Simulation summary

| Crystal | Case | Theory | Remark | Result |
|---|---|---|---|---|
| second transition state in the aqueous cleavage of the Si-O bond of Si(OH)2-O in the ring Si(OH)2O(SiH2O)4 (a cluster model of SiO2) by F⁻ | 3 further explicit waters, etchant at 1 mol/L, associative path; at this point: Si-O breaks | B3LYP-D4/C-PCM | - | internuclear distance of the scissile Si–O bond to the leaving group 2.352 Å; modulus of the imaginary frequency ω_i 180 cm⁻¹ |
| third transition state in the aqueous cleavage of the Si-O bond of SiF3-OPO(OH)2 (a cluster model of phosphosilicate glass) by HF2⁻ | 3 further explicit waters, etchant at 1 mol/L, associative path; at this point: Si-F forms and 3 H transfers | B3LYP-D4/C-PCM | - | internuclear distance of the scissile Si–O bond to the leaving group 1.747 Å; modulus of the imaginary frequency ω_i 111 cm⁻¹; incipient Si–F bond length 2.658 Å; angle between the forming bond and the leaving-group bond 81 ° |
| third transition state in the aqueous cleavage of the Si-O bond of Si(OH)3-OSi(OH)3 (a cluster model of SiO2) by HF with H3O⁺ | 3 further explicit waters, etchant at 1 mol/L, its parts already together, associative path; at this point: H transfer | B3LYP-D4/C-PCM | - | internuclear distance of the scissile Si–O bond to the leaving group 1.868 Å; modulus of the imaginary frequency ω_i 525 cm⁻¹ |
| intermediate in the aqueous cleavage of the Si-O bond of Si(OH)3-OGe(OH)3 (a cluster model of SiGe's oxide) by H3PO4 | 3 further explicit waters, etchant at 1 mol/L, associative path; at this point: adduct | B3LYP-D4/C-PCM | - | internuclear distance of the scissile Si–O bond to the leaving group 1.682 Å |
| first intermediate in the aqueous cleavage of the Si-O bond of Si(OH)3-OH by HF | 3 further explicit waters, etchant at 1 mol/L, associative path; at this point: adduct | B3LYP-D4/C-PCM | - | internuclear distance of the scissile Si–O bond to the leaving group 1.774 Å; Si–F bond distance (new bond) 1.742 Å; ∠(new ligand–central atom–leaving group) 178 ° |
| product complex of the gas-phase reaction Si(OCH3)3(CH2CH2CH3) + Si(OH)(NH2)3 → Si(NH2)3(OSi(OCH3)2(CH2CH2CH3)) + CH3OH | singlet; second reactant: a molecular model of a silanol on nitride; surface modeled: silicon nitride | ωB97X-D3(BJ) | - | silicon–oxygen distance for the bond that the reaction cleaves 4.28 Å; Mayer bond order of the reaction's scissile Si–O bond 0.00; hydrogen–oxygen distance for the bond that the reaction cleaves 3.45 Å; Mayer bond order of the reaction's scissile H–O bond 0.00; r_Si–O (bond formed during the reaction) 1.62 Å; MBO(Si–O) for the bond formed during the reaction 1.17 |
| second intermediate in the aqueous cleavage of the Si-O bond of Si(NH2)2(OH)-OSiH3 (a cluster model of silicon oxynitride) by HF with H3O⁺ | 3 further explicit waters, etchant at 1 mol/L, its parts already together, associative path; at this point: adduct | B3LYP-D4/C-PCM | - | internuclear distance of the scissile Si–O bond to the leaving group 1.625 Å; Si–F bond distance (new bond) 1.635 Å; ∠(new ligand–central atom–leaving group) 118 ° |
| first transition structure for hydrolytic Si–O bond scission aided by NH₃ in Si(OH)₂F-OSi(OH)₃ (a molecular model of SiO₂) in aqueous medium | 3 further explicit waters, etchant at 1 mol/L, associative path; at this point: Si-O forms | B3LYP-D4/C-PCM | - | internuclear distance of the scissile Si–O bond to the leaving group 1.626 Å; modulus of the imaginary frequency ω_i 145 cm⁻¹; incipient Si–O bond length 2.262 Å; angle between the forming bond and the leaving-group bond 86 ° |
| intermediate in the aqueous cleavage of the Si-O bond of Si(OSiH3)2(SiH3)-OSiH3 (a cluster model of silicon's native oxide) by F⁻ | 3 further explicit waters, etchant at 1 mol/L, associative path; at this point: adduct | B3LYP-D4/C-PCM | - | internuclear distance of the scissile Si–O bond to the leaving group 1.676 Å; Si–F bond distance (new bond) 1.804 Å; ∠(new ligand–central atom–leaving group) 89 ° |
| the third transition state in the aqueous cleavage of the Si-O bond of Si(NHSiH3)(OSiH3)(OH)-OSiH3 (a cluster model of silicon oxynitride) by HF2⁻ | 3 further explicit waters, etchant at 1 mol/L, associative path; at this point: Si-O breaks | B3LYP-D4/C-PCM | - | internuclear distance of the scissile Si–O bond to the leaving group 2.267 Å; modulus of the imaginary frequency ω_i 97 cm⁻¹ |
| third intermediate in the aqueous cleavage of the Si-O bond of SiF3-OSi(OH)3 (a cluster model of SiO2) by water (helped by HF) | 3 further explicit waters, etchant at 1 mol/L, associative path; at this point: adduct | B3LYP-D4/C-PCM | - | internuclear distance of the scissile Si–O bond to the leaving group 1.854 Å |
| intermediate in the aqueous cleavage of the Si-O bond of Si(OSiH3)2F-OSiH3 (a cluster model of SiO2) by HF2⁻ with NH4⁺ | 3 further explicit waters, etchant at 1 mol/L, its parts already together, associative path; at this point: adduct | B3LYP-D4/C-PCM | - | internuclear distance of the scissile Si–O bond to the leaving group 1.656 Å |
| second transition state in the aqueous cleavage of the Si-O bond of SiF3-OSi(OH)3 (a cluster model of SiO2) by acid hydrolysis with H3O⁺ | 3 further explicit waters, etchant at 1 mol/L, associative path; at this point: 2 H transfers | B3LYP-D4/C-PCM | - | internuclear distance of the scissile Si–O bond to the leaving group 1.630 Å; modulus of the imaginary frequency ω_i 372 cm⁻¹ |
| second transition state in the aqueous cleavage of the Si-O bond of Si(OH)2-O in the ring Si(OH)2O(SiH2O)4 (a cluster model of SiO2) by water | 3 further explicit waters, in pure water, associative path; at this point: 2 H transfers | B3LYP-D4/C-PCM | - | internuclear distance of the scissile Si–O bond to the leaving group 1.786 Å; modulus of the imaginary frequency ω_i 573 cm⁻¹ |
| second intermediate in the aqueous cleavage of the Si-O bond of Si(OH)3-OPO(OH)2 (a cluster model of phosphosilicate glass) by water (helped by H3PO4) | 3 further explicit waters, etchant at 1 mol/L, associative path; at this point: adduct | B3LYP-D4/C-PCM | - | internuclear distance of the scissile Si–O bond to the leaving group 1.815 Å |
| transition state for Si(OCH₃)₃(CH₂CH₂CH₃) + Si(OH)(CH₃)(OSiH₃)₂ → Si(CH₃)(OSiH₃)₂(OSi(OCH₃)₂(CH₂CH₂CH₃)) + CH₃OH in the gas phase | singlet path; second reactant: a molecular model of a silanol beside a methyl; surface modeled: a low-k organosilicate | ωB97X-D3(BJ) | - | length of the breaking Si–O bond 1.82 Å; MBO of the breaking Si–O bond 0.78; length of the breaking H–O bond 1.26 Å; MBO of the breaking H–O bond 0.36; d(Si–O) of the forming bond 1.95 Å; Mayer's bond order for the nascent silicon-oxygen bond 0.66 |
| third transition state in the aqueous cleavage of the Si-O bond of Si(OH)2F-OSi(OH)3 (a cluster model of SiO2) by water | 3 further explicit waters, in pure water, associative path; at this point: H transfer | B3LYP-D4/C-PCM | - | internuclear distance of the scissile Si–O bond to the leaving group 1.843 Å; modulus of the imaginary frequency ω_i 539 cm⁻¹ |
| TS2 for aqueous Si–O hydrolysis of Si(OH)₂F-OSiH₃ (SiO₂ cluster model) by H2O | 3 further explicit waters, in pure water, associative path; at this point: H transfer | B3LYP-D4/C-PCM | - | internuclear distance of the scissile Si–O bond to the leaving group 1.684 Å; modulus of the imaginary frequency ω_i 358 cm⁻¹ |
| first transition state in the aqueous cleavage of the Si-O bond of Si(OH)3-OSi(OH)3 (a cluster model of SiO2) by water (helped by acetic acid) | 3 further explicit waters, etchant at 1 mol/L, associative path; at this point: Si-O forms and 2 H transfers | B3LYP-D4/C-PCM | - | internuclear distance of the scissile Si–O bond to the leaving group 1.742 Å; modulus of the imaginary frequency ω_i 471 cm⁻¹; incipient Si–O bond length 1.809 Å; angle between the forming bond and the leaving-group bond 176 ° |
| first intermediate in the aqueous cleavage of the Si-O bond of Si(OH)2F-OSi(OH)3 (a cluster model of SiO2) by water | 3 further explicit waters, in pure water, associative path; at this point: adduct | B3LYP-D4/C-PCM | - | internuclear distance of the scissile Si–O bond to the leaving group 1.644 Å |
| the fourth transition state in the aqueous cleavage of the Si-O bond of SiF3-OSi(OH)3 (a cluster model of SiO2) by OH⁻ with N(CH3)4⁺ | 3 further explicit waters, etchant at 1 mol/L, its parts already together, associative path; at this point: Si-O breaks | B3LYP-D4/C-PCM | the vibrations don't confirm a saddle | internuclear distance of the scissile Si–O bond to the leaving group 2.529 Å; modulus of the imaginary frequency ω_i 25 cm⁻¹ |
| the first transition state in the aqueous cleavage of the Si-O bond of Si(OSiH3)2Cl-OSiH3 (a cluster model of SiO2) by water (helped by H3PO4) | 3 further explicit waters, etchant at 1 mol/L, associative path; at this point: Si-O forms | B3LYP-D4/C-PCM | - | internuclear distance of the scissile Si–O bond to the leaving group 1.610 Å; modulus of the imaginary frequency ω_i 136 cm⁻¹; incipient Si–O bond length 2.276 Å; angle between the forming bond and the leaving-group bond 80 ° |
| reactant complex of the gas-phase ligand exchange Al(CH3CH(CH3)O)(CH3)2 + SiH2Cl2 → Al(CH3)2Cl + SiH2ClOCH(CH3)2 | calculated as a singlet | ωB97X-D3(BJ) | - | r_Si–O (bond formed during the reaction) 1.71 Å; MBO(Si–O) for the bond formed during the reaction 0.85 |
| second transition state in the aqueous cleavage of the Si-O bond of Si(OH)2F-OSi(OH)3 (a cluster model of SiO2) by water (helped by H2PO4⁻) | 3 further explicit waters, etchant at 1 mol/L, associative path; at this point: 2 H transfers | B3LYP-D4/C-PCM | - | internuclear distance of the scissile Si–O bond to the leaving group 1.666 Å; modulus of the imaginary frequency ω_i 638 cm⁻¹ |